## MnPt (Pmma)
PBEsol+DMFT results
max. long-lived d moment (PM state): 3.710 μB
maximum instantaneous local moment of a d shell: 3.850 μB